DFT results

vdW-DF-C09 gives In2Ga2NAs3 (space group Cm) an enthalpy of mixing ΔH$_{mix}$ from the Cm end members Ga$_4$NAs$_3$ and In$_4$NAs$_3$ of -16.41 meV/atom.
DFT-r2SCAN gives In$_3$GaNAs$_3$ (space group Cm) (remark: doubtful: the cell and its end members may not have kept one structure) an enthalpy of mixing ΔH$_{mix}$ from the Cm end members Ga$_4$NAs$_3$ and In$_4$NAs$_3$ of 84.02 meV/atom.